Pd5Se2 (space group C2/c) by RPBE → difference in adsorption energies ΔΔE_ads(OH − OOH) at the RPBE level -3.21 eV